Computed values

At the r²SCAN + spin-orbit coupling level, electrons in the conduction band of ordered AgTe0.5SeS0.5 [Cc, #9] (remark: The undoped crystal's own electrons and holes change the coefficient by 10 μV/K or more up to 10¹⁹ per cm³ at 900 K, and the second set's often at heavier doping and lower temperature too. Those values hang on the gap, and on giving electrons and holes the same relaxation time. r2SCAN usually makes a gap too narrow. HSE06 gives these bands a gap of 1.24 eV) shows a highest power factor over relaxation time (300 K) of 9.9 ×10¹⁰ W/(m K² s), a highest power factor over relaxation time (600 K) of 25 ×10¹⁰ W/(m K² s) and a highest power factor over relaxation time (900 K) of 33 ×10¹⁰ W/(m K² s).
At the r²SCAN level, stannite Cu2MnSnSe4 shows a rms displacement along one axis at 298 K (Cu) of 0.141 Å, a rms displacement along one axis at 298 K (Mn) of 0.122 Å, a rms displacement along one axis at 298 K (Sn) of 0.103 Å and a rms displacement along one axis at 298 K (Se) of 0.109 Å.
At the HSE06 + spin-orbit coupling level, electrons in the conduction band of Sr2GaSbO6 [I4/m, #87] shows a Seebeck coefficient at 600 K (doping 1e+18 per cm³) of -424 μV/K, a Seebeck coefficient at 600 K (doping 1e+19 per cm³) of -232 μV/K and a Seebeck coefficient at 600 K (doping 1e+20 per cm³) of -80 μV/K.
According to r²SCAN, CsCl-type YbCd has a zero point swelling of 0.31 % of volume, a volume at 300 K of 26.63 Å³/atom, a density at 300 K of 8.90 g/cm³, a static bulk modulus of 44 GPa, a bulk modulus at 0 K of 43 GPa and a bulk modulus at 300 K of 41 GPa.
According to r²SCAN, Pd2In [Pnma, #62] has a phonon energy below which half of the resistivity at 77 K lies of 10 meV.
According to r²SCAN + spin-orbit coupling, electrons in the conduction band of NaCl-type HoBi (remark: The undoped crystal's own electrons and holes change the coefficient by 10 μV/K or more up to 10²¹ per cm³ at 300 K, up to 10²¹ at 600 K and up to 10²¹ at 900 K, and the second set's often at heavier doping and lower temperature too. Those values hang on the overlap, and on giving electrons and holes the same relaxation time. r2SCAN can close a real gap. In the DFT code and without spin-orbit coupling, HSE06 gives these bands no gap) has a Seebeck coefficient at 600 K (doping 1e+18 per cm³) of -12 μV/K, a Seebeck coefficient at 600 K (doping 1e+19 per cm³) of -12 μV/K, a Seebeck coefficient at 600 K (doping 1e+20 per cm³) of -13 μV/K and a Seebeck coefficient at 600 K (doping 1e+21 per cm³) of -17 μV/K.
At the r²SCAN level, Ho5S7 [C2/m, #12] shows a resistivity at 300 K of 74 μΩ cm.
According to r²SCAN, PtSnO4 [I41md, #109] has an electron Frohlich coupling of 0.818, an electron polaron binding of 43 meV, an electron polaron mass of 0.56 m_e, a hole Frohlich coupling of 1.76, a hole polaron binding of 93 meV and a hole polaron mass of 3.1 m_e.
According to HSE06, GaSbO4 [I41md, #109] has an electronic permittivity of 3.90, a refractive index of 1.98, a birefringence of 0.079, a reflectance below the gap of 0.107 and an electronic polarisability of 7.57 Å³ per formula unit.
At the r²SCAN and r²SCAN+rVV10 level, AlO(OH) [Cmc21] shows a static dielectric constant of 7.
At the r²SCAN level, AgHfO(AsO4) [C2/c] (remark: has imaginary modes; without LO-TO splitting) shows a highest zone-center phonon of 913 cm-1.
According to r²SCAN, Ag2GeO3 [Cmc21, #36] (remark: without LO-TO splitting) has a highest zone-center phonon of 797 cm-1.